Q: What does DD-r2SCAN give for a Zr self-interstitial (Zrᵢ) in monoclinic zirconium dioxide (P2₁/c) (M_tot = 0 μ_B at q = +2, M_tot = 1 μ_B at q = +1) (remark: a lower electronic state was found; such barriers missed their lab check, and real ones can be far lower)?
A: The classical barrier to electron trapping by the defect in charge state +2, from configuration-coordinate curves is 0.29 eV and the electron capture barrier from Marcus theory (initial charge state +2) is 0.25 eV.

Q: What does hybrid DFT (HSE06) give for the Si-Bi pair (Siᵢ–Bi_Si) in diamond cubic silicon (Fd3̄m) (net magnetization 0 μB (q = +1), 1 μB (q = 0), metastable geometry for q = +1) (remark: it has rearranged away from the named sites; such barriers missed their lab check, and real ones can be far lower)?
A: The classical h⁺ capture barrier (CCD curve crossing, q_initial = 0) is 1.63 eV and the hole capture barrier from Marcus theory (initial charge state 0) is 0.51 eV.

Task: estimate the DD-r2SCAN result for substitutional Ru on the Ti site (Ru_Ti) in tetragonal STO (I4/mcm) (M_tot = 2 μ_B at q = +2, M_tot = 3 μ_B at q = +1) (remark: a lower electronic state was found; the carrier changes its orbital on the way; depends on the cell's size; may include a distortion of the host itself; from an extrapolated curve; such barriers missed their lab check, and real ones can be far lower).
Answer: classical h⁺ capture barrier (CCD curve crossing, q_initial = +1) 0.03 eV

Q: What does DD-r2SCAN give for Al on Sc's site in cubic Sc2O3 (Ia-3) (on the Sc site with 6 O neighbours at a mean 2.12 Å, net spin 1 μB at charge +1 and 0 μB at charge 0, in a metastable form at charge 0) (remark: from an extrapolated curve; such barriers missed their lab check, and real ones can be far lower)?
A: The classical h⁺ capture barrier (CCD curve crossing, q_initial = 0) is 0.01 eV and the hole capture barrier from Marcus theory (initial charge state 0) is 0.01 eV.

Task: estimate the HISS result for interstitial N (Nᵢ) in HZO (HfZrO₄) (Pc) (net magnetization 1 μB (q = +4), 0 μB (q = +3), metastable geometry for q = +3) (remark: one charge is never the lowest (negative U); an unsure charge correction; the host also self-traps holes; such barriers missed their lab check, and real ones can be far lower).
Answer: classical h⁺ capture barrier (CCD curve crossing, q_initial = +3) 0.08 eV and hole capture barrier from Marcus theory (initial charge state +3) 0.08 eV

Q: What does DFT (r2SCAN) give for the P-Al pair (P_N–Al_Ga) in wurtzite gallium(III) nitride (P6₃mc) (M_tot = 1 μ_B at q = +1, M_tot = 0 μ_B at q = 0) (remark: the pair isn't bound at some charges; one charge would lose its carrier to a band; depends on the cell's size; from an extrapolated curve; such barriers missed their lab check, and real ones can be far lower)?
A: The classical barrier to electron trapping by the defect in charge state +1, from configuration-coordinate curves is 2.32 eV and the hole capture barrier from Marcus theory (initial charge state 0) is 0.10 eV.

Q: What does DD-r2SCAN give for the vacancy-C pair (v_O–C_Si) in low quartz (silicon dioxide) (net magnetization 0 μB (q = +2), 1 μB (q = +1), metastable geometry for q = +1) (remark: one charge is never the lowest (negative U); an unsure charge correction; such barriers missed their lab check, and real ones can be far lower)?
A: The classical h⁺ capture barrier (CCD curve crossing, q_initial = +1) is 1.20 eV and the hole capture barrier from Marcus theory (initial charge state +1) is 1.20 eV.

Task: estimate the HISS result for an oxygen divacancy (v_O–v_O) in α-aluminum oxide (R3̄c) (M_tot = 1 μ_B at q = -1, M_tot = 0 μ_B at q = -2) (remark: such barriers missed their lab check, and real ones can be far lower).
Answer: classical barrier to electron trapping by the defect in charge state -1, from configuration-coordinate curves 0.00 eV and electron capture barrier from Marcus theory (initial charge state -1) 0.00 eV

Task: estimate the DFT (r2SCAN) result for the vacancy-Ti pair (v_O–Ti_Ga) in β-gallium(III) oxide (Ga site with 6 O neighbours at a mean 2.00 Å and O site with 4 Ga neighbours at a mean 2.01 Å, magnetic moment 0 μ_B at q = +3 and 1 μ_B at q = +2) (remark: one charge is never the lowest (negative U); the pair isn't bound at some charges; from an extrapolated curve; such barriers missed their lab check, and real ones can be far lower).
Answer: classical barrier to electron trapping by the defect in charge state +3, from configuration-coordinate curves 0.00 eV and electron capture barrier from Marcus theory (initial charge state +3) 0.01 eV

Task: estimate the DD-r2SCAN result for substitutional Pd on the Ti site (Pd_Ti) in rutile titania (M_tot = 2 μ_B at q = +2, M_tot = 1 μ_B at q = +1) (remark: the same atoms are lower as another defect; depends on the cell's size; from an extrapolated curve; such barriers missed their lab check, and real ones can be far lower).
Answer: classical barrier to electron trapping by the defect in charge state +2, from configuration-coordinate curves 1.32 eV and electron capture barrier from Marcus theory (initial charge state +2) 1.10 eV

Task: estimate the DFT (r2SCAN) result for the Lu-Lu pair (Lu_Hf–Lu_Hf) in monoclinic hafnia (P2₁/c) (M_tot = 1 μ_B at q = +1, M_tot = 0 μ_B at q = 0) (remark: one charge would lose its carrier to a band; the host also self-traps holes; from an extrapolated curve; such barriers missed their lab check, and real ones can be far lower).
Answer: classical h⁺ capture barrier (CCD curve crossing, q_initial = 0) 0.20 eV and hole capture barrier from Marcus theory (initial charge state 0) 0.21 eV

Q: What does HISS give for the Li-Li pair (Li_Zn–Li_Zn) in IGZO (InGaZnO₄) (P2/m) (ordered cation arrangement, net magnetization 0 μB (q = 0), 1 μB (q = -1), local-minimum rather than ground-state structure for q = -1) (remark: one vibration describes it poorly; such barriers missed their lab check, and real ones can be far lower)?
A: The classical h⁺ capture barrier (CCD curve crossing, q_initial = -1) is 1.29 eV.

Q: What does DFT (r2SCAN) give for Zn on Si's site in 4H-SiC (P63mc) (on the hexagonal site of Si, net spin 2 μB at charge 0 and 1 μB at charge -1, in a metastable form at charge 0 and -1) (remark: the spin is unsure; from an extrapolated curve; such barriers missed their lab check, and real ones can be far lower)?
A: The classical h⁺ capture barrier (CCD curve crossing, q_initial = -1) is 0.17 eV.

Q: What does DD-r2SCAN give for substitutional N on the O site (N_O) in zirconium orthosilicate (ZrSiO₄) (I4₁/amd) (net magnetization 1 μB (q = +2), 0 μB (q = +1), metastable geometry for q = +2) (remark: one charge is never the lowest (negative U); the same atoms are lower as another defect; from an extrapolated curve; such barriers missed their lab check, and real ones can be far lower)?
A: The classical h⁺ capture barrier (CCD curve crossing, q_initial = +1) is 0.01 eV.

Q: What does DD-r2SCAN give for the H-F pair (Hᵢ–Fᵢ) in bixbyite indium(III) oxide (Ia3̄) (M_tot = 1 μ_B at q = +1, M_tot = 0 μ_B at q = 0) (remark: the host also self-traps holes; from an extrapolated curve; such barriers missed their lab check, and real ones can be far lower)?
A: The classical h⁺ capture barrier (CCD curve crossing, q_initial = 0) is 0.00 eV and the hole capture barrier from Marcus theory (initial charge state 0) is 0.01 eV.

Task: estimate the DFT (r2SCAN) result for the vacancy-C pair (v_Ge–C_Si) in zinc-blende GeSi (chemically ordered alloy, total spin moment of 1 μ_B in the -1 charge state and 0 μ_B in the -2 charge state) (remark: the same atoms are lower as another defect; from an extrapolated curve; such barriers missed their lab check, and real ones can be far lower).
Answer: classical h⁺ capture barrier (CCD curve crossing, q_initial = -2) 0.50 eV

Task: estimate the DFT (r2SCAN) result for the H-vacancy pair (Hᵢ–v_C) in carbon (C) (Fd3̄m) (M_tot = 2 μ_B at q = -1, M_tot = 1 μ_B at q = -2) (remark: the carrier changes its orbital on the way; from an extrapolated curve; such barriers missed their lab check, and real ones can be far lower).
Answer: classical barrier to electron trapping by the defect in charge state -1, from configuration-coordinate curves 0.33 eV

Task: estimate the DD-r2SCAN result for substitutional Ca on the Sn site (Ca_Sn) in rutile stannic oxide (P4₂/mnm) (M_tot = 2 μ_B at q = 0, M_tot = 1 μ_B at q = -1) (remark: the carrier changes its orbital on the way; from an extrapolated curve; such barriers missed their lab check, and real ones can be far lower).
Answer: classical barrier to electron trapping by the defect in charge state 0, from configuration-coordinate curves 0.20 eV and classical h⁺ capture barrier (CCD curve crossing, q_initial = -1) 0.02 eV

Q: What does DD-r2SCAN give for substitutional O on the Sb site (O_Sb) in zinc-blende gallium antimonide (F4̄3m) (M_tot = 0 μ_B at q = +1, M_tot = 1 μ_B at q = 0) (remark: one charge is never the lowest (negative U); from an extrapolated curve; such barriers missed their lab check, and real ones can be far lower)?
A: The classical h⁺ capture barrier (CCD curve crossing, q_initial = 0) is 0.01 eV.

Task: estimate the hybrid DFT (HSE06) result for P on Ge's site next to Sb on Ge's site in diamond-cubic Ge (Fd-3m) (net spin 1 μB at charge +1 and 0 μB at charge 0) (remark: one charge is never the lowest (negative U); it has rearranged away from the named sites; the pair isn't bound at some charges; one vibration describes it poorly; such barriers missed their lab check, and real ones can be far lower).
Answer: classical h⁺ capture barrier (CCD curve crossing, q_initial = 0) 0.10 eV

Task: estimate the DFT (r2SCAN) result for B on Si's site next to C on N's site in β-Si3N4 (P63/m) (on the N site with 3 Si neighbours at a mean 1.73 Å, net spin 0 μB at charge +2 and 1 μB at charge +1) (remark: a lower electronic state was found; one charge would lose its carrier to a band; such barriers missed their lab check, and real ones can be far lower).
Answer: classical h⁺ capture barrier (CCD curve crossing, q_initial = +1) 0.73 eV

Task: estimate the DD-r2SCAN result for substitutional As on the Zn site (As_Zn) in wurtzite zinc(II) oxide (M_tot = 1 μ_B at q = +2, M_tot = 0 μ_B at q = +1) (remark: one charge is never the lowest (negative U); one vibration describes it poorly; such barriers missed their lab check, and real ones can be far lower).
Answer: classical barrier to electron trapping by the defect in charge state +2, from configuration-coordinate curves 0.09 eV, electron capture barrier from Marcus theory (initial charge state +2) 0.02 eV and hole capture barrier from Marcus theory (initial charge state +1) 0.00 eV

Task: estimate the hybrid DFT (HSE06) result for substitutional Pb on the Zn site (Pb_Zn) in zinc-blende ZnS (M_tot = 1 μ_B at q = +1, M_tot = 0 μ_B at q = 0) (remark: such barriers missed their lab check, and real ones can be far lower).
Answer: classical barrier to electron trapping by the defect in charge state +1, from configuration-coordinate curves 1.49 eV, electron capture barrier from Marcus theory (initial charge state +1) 1.86 eV, classical h⁺ capture barrier (CCD curve crossing, q_initial = 0) 0.43 eV and hole capture barrier from Marcus theory (initial charge state 0) 0.29 eV

Q: What does DFT (r2SCAN) give for substitutional Ti on the B site (Ti_B) in cubic boron arsenide (net magnetization 0 μB (q = +1), 1 μB (q = 0), metastable geometry for q = +1) (remark: such barriers missed their lab check, and real ones can be far lower)?
A: The classical h⁺ capture barrier (CCD curve crossing, q_initial = 0) is 0.25 eV and the hole capture barrier from Marcus theory (initial charge state 0) is 0.25 eV.

Q: What does HISS give for substitutional Ge on the Zn site (Ge_Zn) in zinc-blende ZnSe (F4̄3m) (M_tot = 1 μ_B at q = +1, M_tot = 0 μ_B at q = 0) (remark: from an extrapolated curve; such barriers missed their lab check, and real ones can be far lower)?
A: The classical barrier to electron trapping by the defect in charge state +1, from configuration-coordinate curves is 0.33 eV.

Task: estimate the hybrid DFT (HSE06) result for interstitial P in zinc-blende InP (F-43m) (net spin 1 μB at charge 0 and 0 μB at charge -1) (remark: such barriers missed their lab check, and real ones can be far lower).
Answer: classical barrier to electron trapping by the defect in charge state 0, from configuration-coordinate curves 0.10 eV, electron capture barrier from Marcus theory (initial charge state 0) 0.06 eV and hole capture barrier from Marcus theory (initial charge state -1) 0.70 eV

Q: What does DFT (r2SCAN) give for substitutional Mo on the Al site (Mo_Al) in 2H-aluminum nitride (M_tot = 4 μ_B at q = -1, M_tot = 5 μ_B at q = -2) (remark: such barriers missed their lab check, and real ones can be far lower)?
A: The classical barrier to electron trapping by the defect in charge state -1, from configuration-coordinate curves is 0.07 eV and the electron capture barrier from Marcus theory (initial charge state -1) is 0.07 eV.